Relaxed structures from a DFT study of CH on S's site in free-standing monolayer 1T-PtS2

They can include metastable forms and reference structures, such as a clean host or a free molecule. Learned potentials proposed many of the starting structures, and made any amorphous part.

A slab (CHPt25S49, charge +2, net moment 1 μB), relaxed in r2SCAN+rVV10:
76
Lattice="17.6178 0 0 -8.8089 15.2574 0 0 0 18" pbc="T T F"
S 15.761 0.944 7.285
S 1.749 1.053 7.388
S 0.032 4.048 7.364
S 5.274 1.036 7.493
S 8.79 1.028 7.511
S 12.29 1.014 7.452
S 14.145 4.027 7.513
S 3.569 4.097 7.506
S 7.069 4.084 7.541
S 10.588 4.074 7.541
S -1.755 7.093 7.478
S 1.781 7.116 7.466
S 5.317 7.143 7.536
S -3.535 10.168 7.518
S -0.006 10.158 7.5
S 3.53 10.156 7.503
S 7.067 10.188 7.546
S -5.308 13.246 7.494
S -1.782 13.227 7.503
S 1.74 13.21 7.485
S 5.264 13.181 7.451
S 8.8 13.272 7.519
S 8.843 7.14 7.57
S 12.363 7.114 7.565
S 10.582 10.201 7.575
Pt -1.651 2.892 8.607
Pt 5.253 15.234 8.647
Pt 3.49 0.035 8.712
Pt 7.026 0.008 8.746
Pt -0.089 0.186 8.658
Pt 1.702 3.027 8.713
Pt 12.373 3.036 8.729
Pt -3.479 6.036 8.746
Pt 0.021 6.065 8.681
Pt 3.542 6.112 8.738
Pt -1.76 9.132 8.732
Pt 1.763 9.139 8.731
Pt -3.542 12.219 8.745
Pt -0.022 12.195 8.73
Pt 3.508 12.193 8.734
Pt 7.051 12.244 8.743
Pt 1.744 15.25 8.73
Pt 5.285 3.071 8.756
Pt 8.82 3.056 8.783
Pt 7.066 6.119 8.796
Pt 10.601 6.102 8.807
Pt -5.276 9.157 8.801
Pt 5.297 9.172 8.778
Pt 8.822 9.179 8.81
Pt -7.082 12.275 8.767
C 0.191 2.037 9.62
S 14.184 1.973 9.923
S -1.673 4.937 9.921
S 1.753 5.06 9.947
S 3.525 14.242 9.947
S 7.025 14.34 9.942
S 7.041 2.038 10
S 10.609 2.025 9.985
S 3.487 2.051 9.971
S 12.378 5.046 10.022
S 5.286 5.098 10.018
S 8.828 5.089 10.03
S -3.493 8.086 9.992
S 0.005 8.085 9.956
S 3.522 8.144 9.999
S 7.055 8.157 10.036
S -5.307 11.23 9.994
S -1.782 11.173 9.983
S 1.746 11.18 9.982
S 5.29 11.226 9.992
S 8.795 11.242 10.034
S -0.016 14.235 9.984
S -3.57 14.268 9.975
S -7.134 14.372 9.95
S 10.584 8.142 10.055
H 0.144 2.029 10.715

A slab (CHPt25S49, charge +2, net moment 1 μB), relaxed in r2SCAN+rVV10:
76
Lattice="17.6178 0 0 -8.8089 15.2574 0 0 0 18" pbc="T T F"
S -0.008 4.082 7.199
S 1.769 7.138 7.24
S 7.059 10.146 7.24
S 5.243 1.003 7.341
S 8.828 1.004 7.343
S 15.846 0.963 7.277
S 3.484 4.035 7.322
S 7.045 4.03 7.315
S 14.106 4.06 7.315
S -1.769 7.145 7.269
S 5.288 7.097 7.255
S 8.834 7.098 7.288
S 12.35 7.126 7.321
S -3.534 10.2 7.341
S -0.008 10.201 7.306
S 3.519 10.194 7.274
S 10.592 10.199 7.336
S 1.76 13.245 7.341
S 5.247 13.274 7.305
S 1.655 1.007 7.376
S 12.402 1.011 7.386
S 10.609 4.04 7.362
S -1.776 13.238 7.352
S -5.306 13.251 7.376
S 8.848 13.27 7.352
Pt -1.651 3.035 8.492
Pt 1.72 3.079 8.482
Pt 12.344 3.065 8.531
Pt -3.498 6.097 8.537
Pt 0.01 6.119 8.477
Pt 3.521 6.096 8.498
Pt 7.049 6.092 8.523
Pt 5.286 9.141 8.495
Pt 8.815 9.143 8.527
Pt -1.761 9.167 8.549
Pt 1.764 9.162 8.518
Pt 7.049 12.176 8.498
Pt 3.472 0.021 8.605
Pt 7.035 0.011 8.584
Pt 10.595 0.001 8.598
Pt 5.255 3.056 8.557
Pt 8.821 3.054 8.567
Pt 10.583 6.089 8.551
Pt -5.281 9.16 8.579
Pt -3.536 12.223 8.599
Pt -0.003 12.217 8.577
Pt 3.525 12.208 8.556
Pt 10.555 12.227 8.604
Pt 17.513 0.051 8.685
Pt 5.344 15.235 8.651
S 1.732 5.089 9.748
S 3.53 8.119 9.736
S 7.042 8.123 9.748
S 5.302 11.155 9.748
S 10.627 2.05 9.827
S 3.436 2.078 9.812
S 7.036 2.067 9.801
S -1.695 5.062 9.752
S 5.277 5.105 9.781
S 8.804 5.097 9.804
S 12.377 5.071 9.812
S -3.506 8.121 9.799
S 0.013 8.124 9.755
S 10.563 8.115 9.791
S -5.3 11.189 9.841
S -1.761 11.188 9.82
S 1.774 11.176 9.794
S 8.774 11.16 9.779
S 7.035 14.086 9.837
S -3.548 14.273 9.834
S 0.001 14.257 9.826
C -0.903 1.619 9.914
S 3.541 14.224 9.863
S -7.096 14.279 9.897
S 14.966 1.693 10.206
H -0.361 1.954 10.801

A slab (CHPt25S49, charge +2, net moment 1 μB), relaxed in r2SCAN+rVV10:
76
Lattice="17.6178 0 0 -8.8089 15.2574 0 0 0 18" pbc="T T F"
S 15.844 0.981 7.301
S 0.027 4.108 7.296
S 1.753 1.021 7.355
S 12.331 1.017 7.426
S -1.762 7.127 7.426
S 1.786 7.136 7.417
S 0.003 10.18 7.446
S 1.759 13.221 7.449
S 5.287 13.199 7.417
S 5.271 1.023 7.456
S 8.8 1.023 7.468
S 14.141 4.044 7.453
S 3.521 4.07 7.465
S 7.043 4.064 7.506
S 10.581 4.061 7.488
S 5.293 7.116 7.493
S 8.818 7.113 7.51
S 12.343 7.116 7.487
S -3.533 10.179 7.467
S 3.537 10.166 7.456
S 7.054 10.164 7.493
S 10.572 10.176 7.503
S -5.297 13.232 7.455
S -1.772 13.23 7.451
S 8.807 13.22 7.467
Pt -1.662 3 8.544
Pt 0.015 6.102 8.622
Pt 5.299 15.249 8.624
Pt 3.495 0.016 8.679
Pt 7.033 0.001 8.71
Pt 10.577 -0.001 8.683
Pt -0.028 0.116 8.666
Pt 1.639 3.018 8.663
Pt 12.382 3.048 8.678
Pt 5.25 3.056 8.72
Pt 8.813 3.05 8.739
Pt -3.496 6.066 8.678
Pt 3.517 6.096 8.701
Pt 7.045 6.101 8.748
Pt 10.588 6.093 8.744
Pt -5.282 9.153 8.738
Pt -1.757 9.155 8.683
Pt 1.768 9.157 8.689
Pt 5.287 9.152 8.726
Pt 8.809 9.154 8.748
Pt -3.532 12.219 8.709
Pt -0.008 12.214 8.688
Pt 3.528 12.202 8.688
Pt 7.049 12.213 8.7
Pt 10.55 12.23 8.718
C 0.265 1.877 9.609
S 3.448 2.043 9.931
S 7.028 2.034 9.943
S 10.619 2.034 9.937
S 14.214 2.017 9.873
S -1.685 4.998 9.873
S 1.71 5.054 9.908
S -3.499 8.099 9.937
S 0.004 8.111 9.908
S 3.511 8.132 9.949
S -5.294 11.204 9.946
S -1.767 11.187 9.942
S 1.756 11.194 9.937
S 0.002 14.249 9.943
S -7.088 14.295 9.932
S -3.559 14.261 9.944
S 3.553 14.253 9.909
S 7.051 14.297 9.907
S 5.262 5.084 9.979
S 8.818 5.084 9.985
S 12.373 5.064 9.962
S 7.042 8.139 9.99
S 10.577 8.129 9.981
S 5.283 11.2 9.95
S 8.799 11.207 9.978
H 0.215 1.909 10.704

A slab (CHPt25S49, net moment 1 μB), relaxed in r2SCAN+rVV10:
76
Lattice="17.6178 0 0 -8.8089 15.2574 0 0 0 18" pbc="T T F"
S 1.777 1.004 7.374
S 15.862 1.018 7.391
S -0.002 4.113 7.357
S 5.292 1.026 7.486
S 8.813 1.029 7.529
S 12.334 1.03 7.496
S 3.542 4.079 7.491
S 14.063 4.09 7.48
S -1.78 7.136 7.479
S 1.776 7.133 7.476
S 12.326 7.117 7.55
S -3.533 10.17 7.52
S 0.003 10.179 7.501
S 3.536 10.172 7.523
S 10.567 10.163 7.549
S -5.286 13.206 7.487
S -1.759 13.228 7.504
S 1.769 13.23 7.505
S 5.295 13.216 7.495
S 8.812 13.168 7.47
S 7.047 4.065 7.559
S 10.567 4.064 7.561
S 5.287 7.118 7.552
S 8.806 7.113 7.572
S 7.045 10.164 7.554
Pt 1.657 3.009 8.629
Pt 3.51 0.002 8.691
Pt 14.121 0.013 8.703
Pt 0.017 0.086 8.672
Pt -1.653 3.025 8.662
Pt -0.003 6.105 8.68
Pt 3.503 6.08 8.749
Pt -1.76 9.157 8.746
Pt 1.763 9.155 8.746
Pt -3.525 12.21 8.749
Pt 0.004 12.212 8.749
Pt 7.042 0.004 8.751
Pt 10.583 0.006 8.754
Pt 5.248 3.048 8.755
Pt 8.808 3.048 8.798
Pt 12.364 3.052 8.762
Pt -3.509 6.091 8.754
Pt 7.038 6.096 8.807
Pt 10.575 6.097 8.805
Pt -5.283 9.154 8.785
Pt 5.282 9.153 8.791
Pt 8.808 9.156 8.802
Pt -7.051 12.218 8.757
Pt 3.533 12.214 8.752
Pt 7.059 12.222 8.759
C -0.077 1.958 9.548
S 3.415 2.025 9.934
S 14.189 2.04 9.941
S -1.707 5.038 9.938
S 1.696 5.017 9.931
S -7.07 14.298 9.942
S 7.09 14.3 9.943
S 7.013 2.027 10.013
S 10.595 2.027 10.02
S 5.249 5.069 10.023
S 12.364 5.076 10.022
S -3.502 8.129 10.008
S 0.001 8.116 9.972
S 3.499 8.115 10.006
S 7.039 8.137 10.047
S 10.578 8.139 10.044
S -5.28 11.206 10.012
S -1.758 11.193 9.995
S 1.764 11.191 9.994
S 5.285 11.206 10.017
S 8.813 11.212 10.018
S 0.002 14.245 9.996
S -3.549 14.255 9.976
S 3.557 14.259 9.979
S 8.806 5.08 10.052
H -0.051 1.982 10.643

A slab (CHPt25S49, net moment 1 μB), relaxed in r2SCAN+rVV10:
76
Lattice="17.6178 0 0 -8.8089 15.2574 0 0 0 18" pbc="T T F"
S 1.799 0.988 7.356
S 15.856 1.019 7.393
S -0.008 4.081 7.378
S 5.301 1.019 7.476
S 8.812 1.024 7.524
S 12.327 1.026 7.497
S 3.538 4.076 7.492
S 14.041 4.096 7.47
S -1.781 7.123 7.49
S 1.768 7.116 7.489
S -3.533 10.16 7.522
S 0.002 10.166 7.506
S 3.532 10.165 7.532
S -5.283 13.195 7.48
S -1.757 13.217 7.503
S 1.768 13.221 7.508
S 5.294 13.215 7.499
S 8.808 13.184 7.484
S 7.042 4.069 7.553
S 10.558 4.068 7.555
S 5.277 7.119 7.562
S 8.797 7.119 7.574
S 12.319 7.119 7.551
S 7.038 10.168 7.565
S 10.56 10.165 7.552
Pt 1.671 2.973 8.633
Pt 14.114 0.014 8.704
Pt 0.03 0.107 8.661
Pt -1.687 3.019 8.675
Pt -0.009 6.084 8.694
Pt -3.524 12.202 8.748
Pt -5.287 15.249 8.68
Pt -1.764 15.254 8.747
Pt 10.578 0.001 8.754
Pt 5.252 3.041 8.75
Pt 8.802 3.046 8.791
Pt 12.346 3.05 8.761
Pt 3.498 6.068 8.758
Pt 7.033 6.096 8.808
Pt 10.567 6.098 8.804
Pt 14.098 6.09 8.76
Pt -1.763 9.146 8.752
Pt 1.759 9.143 8.754
Pt 5.278 9.152 8.801
Pt 8.802 9.158 8.808
Pt 12.329 9.153 8.787
Pt -7.054 12.222 8.756
Pt 0.004 12.202 8.751
Pt 3.531 12.209 8.757
Pt 7.06 12.231 8.764
C -0.108 2.013 9.549
S 3.429 2.006 9.933
S 14.16 2.039 9.945
S -1.73 5.033 9.945
S 1.696 4.99 9.936
S -7.064 14.31 9.939
S 7.098 14.32 9.943
S 7.013 2.02 10.007
S 10.58 2.022 10.018
S 5.25 5.058 10.025
S 8.8 5.075 10.048
S 12.349 5.074 10.019
S -3.511 8.13 10.015
S -0.004 8.103 9.978
S 3.497 8.107 10.016
S 10.572 8.14 10.046
S -5.286 11.209 10.01
S -1.759 11.186 9.997
S 1.764 11.184 9.998
S 5.288 11.21 10.023
S 8.813 11.218 10.025
S -3.544 14.247 9.973
S 0 14.237 9.996
S 3.553 14.257 9.981
S 7.037 8.135 10.054
H -0.074 2.021 10.644

A slab (CHPt25S49, charge +1, net moment 2 μB), relaxed in r2SCAN+rVV10:
76
Lattice="17.6178 0 0 -8.8089 15.2574 0 0 0 18" pbc="T T F"
S 1.782 1.006 7.335
S 15.839 1.005 7.335
S 0.002 4.09 7.334
S 5.292 1.024 7.452
S 8.811 1.027 7.494
S 12.329 1.023 7.452
S 3.539 4.076 7.471
S 7.051 4.068 7.526
S 10.571 4.068 7.526
S 14.083 4.076 7.471
S -1.769 7.121 7.451
S 1.773 7.122 7.451
S 5.288 7.121 7.526
S 8.811 7.12 7.541
S 12.334 7.121 7.526
S -3.531 10.166 7.494
S 0.002 10.171 7.474
S 3.535 10.166 7.494
S 7.048 10.17 7.526
S 10.573 10.17 7.526
S -5.287 13.214 7.453
S -1.76 13.223 7.475
S 1.764 13.223 7.475
S 5.29 13.214 7.453
S 8.81 13.208 7.473
Pt 0.001 0.125 8.637
Pt -1.651 2.988 8.635
Pt 1.656 2.989 8.635
Pt 3.513 0.007 8.662
Pt 7.043 0.002 8.718
Pt 10.578 0.002 8.718
Pt 14.108 0.007 8.662
Pt 5.255 3.05 8.721
Pt 12.366 3.05 8.721
Pt -3.505 6.076 8.72
Pt 0.002 6.089 8.661
Pt 3.509 6.076 8.72
Pt -1.759 9.148 8.717
Pt 1.763 9.148 8.718
Pt -7.06 12.234 8.722
Pt -3.527 12.209 8.718
Pt 0.002 12.205 8.72
Pt 3.53 12.209 8.718
Pt 7.064 12.233 8.722
Pt 8.811 3.048 8.763
Pt 7.044 6.099 8.775
Pt 10.578 6.099 8.775
Pt -5.281 9.155 8.763
Pt 5.285 9.155 8.763
Pt 8.811 9.16 8.775
C 0.002 2.036 9.571
S 3.436 2.022 9.918
S 14.185 2.021 9.918
S -1.704 5.015 9.917
S 1.708 5.015 9.917
S 0.002 8.104 9.942
S -7.079 14.324 9.919
S -3.55 14.256 9.942
S 3.553 14.256 9.943
S 7.082 14.324 9.919
S 7.019 2.029 9.976
S 10.602 2.029 9.976
S 5.26 5.07 9.994
S 8.811 5.081 10.018
S 12.362 5.07 9.994
S -3.502 8.114 9.975
S 3.506 8.114 9.976
S 7.045 8.139 10.018
S 10.576 8.139 10.018
S -5.294 11.217 9.976
S -1.763 11.186 9.963
S 1.766 11.186 9.963
S 5.297 11.217 9.976
S 8.811 11.219 9.995
S 0.002 14.243 9.963
H 0.003 2.036 10.666

A slab (CHPt25S49, charge +1, net moment 2 μB), relaxed in HSE06:
76
Lattice="17.6268 0 0 -8.8134 15.2653 0 0 0 18" pbc="T T F"
S 15.847 1.007 7.349
S 0 4.089 7.35
S 1.781 1.007 7.351
S 5.295 1.025 7.471
S 8.813 1.026 7.508
S 12.332 1.025 7.467
S 3.534 4.075 7.493
S 7.05 4.07 7.539
S 10.577 4.07 7.536
S 14.093 4.076 7.49
S -1.772 7.126 7.468
S 1.773 7.126 7.469
S 5.287 7.125 7.538
S 12.341 7.126 7.536
S -3.532 10.174 7.51
S 0.001 10.177 7.493
S 3.533 10.174 7.511
S 7.05 10.179 7.54
S 10.577 10.18 7.539
S -5.291 13.221 7.473
S -1.763 13.23 7.494
S 1.764 13.23 7.494
S 5.291 13.22 7.47
S 8.814 13.22 7.493
S 8.814 7.125 7.55
Pt 0 0.116 8.628
Pt -1.663 2.994 8.626
Pt 1.662 2.995 8.628
Pt 3.512 0.008 8.659
Pt 7.045 0.003 8.716
Pt 10.582 0.003 8.714
Pt 14.114 0.008 8.655
Pt 5.261 3.052 8.719
Pt 12.367 3.052 8.716
Pt -3.51 6.083 8.716
Pt 0 6.09 8.655
Pt 3.511 6.083 8.717
Pt -1.761 9.153 8.714
Pt 1.762 9.153 8.715
Pt -7.064 12.238 8.721
Pt -3.53 12.217 8.717
Pt 0 12.212 8.718
Pt 3.531 12.217 8.716
Pt 7.064 12.238 8.72
Pt 8.814 3.05 8.753
Pt 7.047 6.104 8.765
Pt 10.582 6.104 8.763
Pt -5.285 9.162 8.754
Pt 5.286 9.161 8.756
Pt 8.814 9.166 8.766
C -0.001 2.033 9.559
S 3.436 2.023 9.896
S 7.025 2.033 9.95
S 10.604 2.033 9.949
S 14.191 2.022 9.892
S -1.707 5.017 9.891
S 1.707 5.018 9.892
S -3.509 8.119 9.949
S 0 8.106 9.918
S 3.509 8.119 9.95
S -1.766 11.192 9.941
S 1.766 11.192 9.941
S -7.085 14.333 9.895
S -3.554 14.266 9.921
S 0.001 14.252 9.94
S 3.555 14.266 9.919
S 7.084 14.332 9.893
S 5.265 5.076 9.968
S 8.815 5.086 9.986
S 12.363 5.075 9.965
S 7.049 8.143 9.988
S 10.58 8.143 9.987
S -5.298 11.22 9.952
S 5.299 11.22 9.952
S 8.813 11.223 9.97
H -0.004 2.034 10.651

A slab (CHPt25S49, charge +1), relaxed in HSE06:
76
Lattice="17.6268 0 0 -8.8134 15.2653 0 0 0 18" pbc="T T F"
S 1.769 1.014 7.324
S 15.849 1.006 7.317
S 0.003 4.089 7.318
S 5.279 1.025 7.4
S 8.802 1.023 7.415
S 12.33 1.019 7.386
S 3.5 4.085 7.414
S 7.03 4.073 7.434
S 10.569 4.073 7.414
S 14.116 4.062 7.406
S -1.768 7.13 7.386
S 1.761 7.135 7.417
S 8.794 7.135 7.436
S 12.333 7.129 7.414
S -3.536 10.183 7.414
S -0.009 10.184 7.423
S 3.514 10.183 7.443
S 10.563 10.193 7.434
S -5.299 13.234 7.4
S -1.772 13.235 7.414
S 1.752 13.234 7.423
S 5.278 13.225 7.416
S 8.789 13.245 7.414
S 5.26 7.127 7.453
S 7.034 10.199 7.452
Pt -1.752 3.047 8.504
Pt 3.515 0.006 8.609
Pt 7.039 0.008 8.634
Pt 10.572 0.009 8.632
Pt 14.103 0.008 8.601
Pt -0.001 0.105 8.629
Pt 1.671 3.001 8.63
Pt 5.258 3.06 8.638
Pt 8.803 3.059 8.643
Pt 12.348 3.061 8.611
Pt -0.006 6.101 8.601
Pt 10.566 6.112 8.642
Pt 14.099 6.094 8.612
Pt -1.773 9.158 8.632
Pt 12.329 9.165 8.643
Pt -3.538 12.218 8.634
Pt -0.011 12.218 8.645
Pt 10.555 12.234 8.638
Pt 3.499 6.101 8.663
Pt 7.033 6.111 8.661
Pt 1.75 9.163 8.653
Pt 5.274 9.167 8.67
Pt 8.801 9.172 8.661
Pt 3.516 12.221 8.653
Pt 7.042 12.238 8.662
C 0.414 1.797 9.589
S 3.487 2.033 9.847
S 14.166 2.045 9.811
S 10.596 2.054 9.844
S -1.739 5.027 9.811
S -3.532 8.115 9.844
S -7.068 14.283 9.847
S -3.55 14.261 9.849
S 7.035 2.045 9.86
S 1.708 5.05 9.858
S 5.265 5.083 9.879
S 8.809 5.095 9.871
S 12.34 5.087 9.855
S -0.018 8.118 9.853
S 3.505 8.14 9.888
S 7.042 8.147 9.887
S 10.568 8.142 9.871
S -5.305 11.203 9.859
S -1.779 11.192 9.861
S 1.749 11.202 9.877
S 5.279 11.213 9.888
S 8.806 11.217 9.879
S -0.006 14.263 9.861
S 3.537 14.275 9.853
S 7.057 14.314 9.858
H 0.351 1.832 10.683

A slab (CHPt25S49, charge -1), relaxed in r2SCAN+rVV10:
76
Lattice="17.6178 0 0 -8.8089 15.2574 0 0 0 18" pbc="T T F"
S 1.775 1.01 7.406
S 15.841 1.01 7.405
S -0.001 4.087 7.404
S 5.301 1.033 7.524
S 12.314 1.033 7.522
S 3.605 4.117 7.484
S 14.012 4.117 7.483
S -1.784 7.129 7.523
S 1.782 7.129 7.523
S -0.001 10.171 7.535
S 8.808 13.131 7.486
S -5.291 13.202 7.525
S -1.765 13.225 7.536
S 1.762 13.225 7.535
S 5.289 13.202 7.523
S 8.808 1.035 7.566
S 7.057 4.077 7.602
S 10.558 4.078 7.601
S 5.297 7.128 7.602
S 8.808 7.122 7.627
S 12.319 7.128 7.602
S -3.539 10.165 7.567
S 3.537 10.165 7.566
S 7.047 10.159 7.603
S 10.569 10.16 7.603
Pt 3.509 0.009 8.719
Pt 14.106 0.009 8.716
Pt -0.001 0.091 8.666
Pt -1.685 3.008 8.664
Pt 1.683 3.008 8.665
Pt -0.001 6.089 8.717
Pt 7.041 0.003 8.788
Pt 10.575 0.003 8.787
Pt 5.266 3.05 8.797
Pt 8.808 3.05 8.841
Pt 12.349 3.05 8.795
Pt -3.513 6.09 8.796
Pt 3.511 6.09 8.796
Pt -5.284 9.157 8.842
Pt -1.762 9.15 8.787
Pt 1.76 9.15 8.787
Pt 5.282 9.157 8.841
Pt -7.055 12.224 8.798
Pt -3.529 12.211 8.788
Pt -0.001 12.207 8.781
Pt 3.527 12.211 8.787
Pt 7.053 12.224 8.797
Pt 7.042 6.102 8.857
Pt 10.574 6.102 8.857
Pt 8.808 9.161 8.858
C -0.002 2.036 9.499
S 3.436 2.032 9.954
S 14.179 2.032 9.952
S -1.717 5.014 9.952
S 1.714 5.015 9.953
S -0.001 8.109 10.009
S -1.758 11.192 10.032
S 1.757 11.192 10.032
S -0.001 14.237 10.032
S -7.088 14.318 9.954
S -3.549 14.256 10.011
S 3.548 14.256 10.009
S 7.085 14.318 9.953
S 7.026 2.015 10.063
S 10.59 2.015 10.062
S 5.253 5.069 10.062
S 8.808 5.076 10.102
S 12.363 5.069 10.061
S -3.496 8.131 10.063
S 3.494 8.131 10.063
S 7.036 8.144 10.103
S 10.579 8.144 10.103
S -5.279 11.218 10.064
S 5.277 11.218 10.063
S 8.807 11.226 10.063
H -0.003 2.036 10.596

A slab (CHPt25S49, charge -1), relaxed in HSE06:
76
Lattice="17.6268 0 0 -8.8134 15.2653 0 0 0 18" pbc="T T F"
S 1.775 1.01 7.43
S 15.852 1.01 7.43
S 0 4.085 7.429
S 5.305 1.033 7.54
S 12.322 1.033 7.54
S 3.605 4.117 7.505
S 14.022 4.117 7.505
S -1.784 7.131 7.54
S 1.784 7.131 7.54
S 8.814 13.138 7.506
S -5.292 13.208 7.541
S 5.293 13.208 7.54
S 8.814 1.034 7.581
S 7.062 4.078 7.617
S 10.566 4.078 7.616
S 5.3 7.13 7.617
S 8.814 7.124 7.64
S 12.327 7.13 7.617
S -3.539 10.169 7.581
S 0 10.175 7.55
S 3.54 10.169 7.581
S 7.052 10.164 7.617
S 10.575 10.164 7.617
S -1.764 13.231 7.551
S 1.765 13.231 7.55
Pt 3.512 0.008 8.717
Pt 14.115 0.008 8.716
Pt 0 0.087 8.665
Pt -1.687 3.009 8.664
Pt 1.687 3.009 8.664
Pt 0 6.091 8.716
Pt 7.046 0.002 8.782
Pt 10.581 0.002 8.782
Pt 5.272 3.051 8.793
Pt 8.814 3.05 8.835
Pt 12.356 3.051 8.793
Pt -3.515 6.093 8.793
Pt 3.515 6.093 8.793
Pt -5.285 9.161 8.835
Pt -1.762 9.154 8.782
Pt 1.762 9.154 8.782
Pt 5.286 9.161 8.835
Pt -7.057 12.228 8.794
Pt -3.529 12.216 8.783
Pt 0 12.212 8.776
Pt 3.53 12.216 8.783
Pt 7.057 12.228 8.794
Pt 7.046 6.104 8.851
Pt 10.581 6.104 8.85
Pt 8.814 9.165 8.851
C 0 2.036 9.478
S 3.445 2.031 9.933
S 14.182 2.031 9.933
S -1.718 5.021 9.932
S 1.718 5.021 9.932
S -7.086 14.32 9.934
S 7.087 14.32 9.933
S 7.034 2.014 10.038
S 10.594 2.014 10.038
S 5.258 5.071 10.036
S 12.369 5.071 10.036
S -3.498 8.137 10.038
S 0 8.114 9.984
S 3.498 8.137 10.038
S -5.278 11.22 10.038
S -1.758 11.197 10.006
S 1.758 11.197 10.006
S 5.278 11.22 10.038
S 8.814 11.229 10.037
S 0 14.242 10.006
S -3.549 14.262 9.985
S 3.549 14.262 9.985
S 8.814 5.078 10.074
S 7.042 8.147 10.075
S 10.586 8.147 10.075
H 0 2.037 10.571

A slab (CHPt25S49, charge -2, net moment 1 μB), relaxed in r2SCAN+rVV10:
76
Lattice="17.6178 0 0 -8.8089 15.2574 0 0 0 18" pbc="T T F"
S 1.776 1.01 7.404
S 15.843 1.01 7.404
S 0 4.085 7.403
S 5.301 1.035 7.521
S 8.806 1.009 7.539
S 12.316 1.035 7.521
S 3.604 4.114 7.481
S 14.015 4.115 7.482
S -1.784 7.127 7.518
S 1.784 7.127 7.517
S -3.517 10.181 7.538
S 0.004 10.176 7.521
S 3.501 10.186 7.528
S 8.81 13.132 7.482
S -5.292 13.203 7.521
S -1.762 13.224 7.523
S 1.761 13.218 7.521
S 5.291 13.202 7.519
S 7.06 4.076 7.604
S 10.559 4.075 7.608
S 5.3 7.127 7.604
S 8.809 7.121 7.628
S 12.322 7.129 7.608
S 7.05 10.157 7.605
S 10.571 10.158 7.604
Pt 3.512 0.008 8.716
Pt 14.106 0.008 8.715
Pt 0 0.09 8.666
Pt -1.684 3.008 8.666
Pt 1.685 3.008 8.665
Pt 0 6.091 8.713
Pt 7.044 0.007 8.781
Pt 10.573 0.011 8.781
Pt 8.811 3.038 8.841
Pt 12.351 3.049 8.797
Pt 5.269 3.05 8.796
Pt -3.511 6.09 8.796
Pt 3.513 6.09 8.793
Pt -1.77 9.148 8.779
Pt -5.272 9.161 8.84
Pt 1.767 9.15 8.777
Pt 5.278 9.159 8.838
Pt -7.054 12.223 8.796
Pt -3.531 12.207 8.78
Pt 0 12.207 8.771
Pt 3.53 12.206 8.778
Pt 7.054 12.223 8.794
Pt 7.044 6.104 8.857
Pt 10.574 6.102 8.858
Pt 8.808 9.159 8.857
C 0 2.035 9.5
S 3.437 2.031 9.954
S 14.182 2.03 9.954
S -1.713 5.014 9.953
S 1.714 5.015 9.952
S 0.002 8.111 10.004
S -1.761 11.19 10.018
S 1.76 11.19 10.017
S 0 14.24 10.019
S -7.087 14.318 9.954
S -3.547 14.255 10.009
S 3.549 14.253 10.007
S 7.087 14.318 9.952
S 7.025 2.014 10.064
S 10.596 2.02 10.07
S 5.255 5.07 10.06
S 8.809 5.104 10.115
S 12.362 5.069 10.063
S -3.496 8.125 10.069
S 3.493 8.13 10.058
S 7.08 8.121 10.127
S 10.555 8.129 10.116
S -5.278 11.22 10.063
S 5.277 11.221 10.059
S 8.809 11.225 10.06
H 0.001 2.035 10.597

A slab (CHPt25S49, charge +1), relaxed in HSE06:
76
Lattice="17.6268 0 0 -8.8134 15.2653 0 0 0 18" pbc="T T F"
S 1.772 1.002 7.317
S 15.854 1.01 7.325
S -0.008 4.087 7.315
S 5.291 1.015 7.386
S 8.819 1.02 7.416
S 12.342 1.021 7.401
S 3.506 4.058 7.405
S 7.053 4.069 7.416
S 10.591 4.069 7.436
S 14.122 4.079 7.414
S -1.767 7.132 7.415
S 1.763 7.127 7.385
S 5.289 7.125 7.415
S 8.827 7.13 7.437
S -3.52 10.18 7.441
S 0.004 10.181 7.422
S 3.531 10.18 7.415
S 7.058 10.189 7.435
S -5.283 13.221 7.416
S -1.758 13.23 7.423
S 1.766 13.231 7.415
S 5.294 13.23 7.401
S 8.832 13.241 7.414
S 12.361 7.123 7.452
S 10.587 10.195 7.452
Pt 1.746 3.044 8.503
Pt 3.518 0.004 8.601
Pt 7.05 0.005 8.633
Pt 10.582 0.004 8.636
Pt 14.107 0.002 8.61
Pt -0.004 0.1 8.63
Pt -1.674 2.998 8.629
Pt 5.273 3.057 8.613
Pt 8.818 3.055 8.645
Pt 12.364 3.056 8.639
Pt 0.001 6.098 8.599
Pt 3.522 6.091 8.611
Pt 7.055 6.108 8.643
Pt 1.768 9.155 8.632
Pt 5.293 9.161 8.644
Pt 0.006 12.215 8.646
Pt 3.533 12.214 8.635
Pt 7.066 12.23 8.638
Pt -3.504 6.097 8.661
Pt 10.588 6.107 8.662
Pt -5.279 9.163 8.669
Pt -1.756 9.16 8.652
Pt 8.821 9.168 8.661
Pt -7.048 12.233 8.662
Pt -3.521 12.217 8.652
C -0.417 1.793 9.591
S 3.453 2.041 9.811
S 14.137 2.029 9.848
S 7.025 2.051 9.845
S 1.733 5.024 9.81
S 3.526 8.111 9.844
S 7.063 14.278 9.848
S 10.587 2.042 9.861
S -1.713 5.047 9.856
S 5.28 5.084 9.856
S 8.813 5.091 9.872
S 12.357 5.08 9.88
S -3.51 8.136 9.886
S 0.012 8.114 9.852
S 7.053 8.138 9.872
S 10.58 8.143 9.887
S -5.284 11.208 9.887
S -1.755 11.198 9.877
S 1.774 11.188 9.861
S 5.299 11.199 9.861
S 8.815 11.212 9.879
S -7.062 14.309 9.858
S -3.543 14.271 9.853
S 0.001 14.259 9.862
S 3.545 14.258 9.851
H -0.361 1.827 10.685
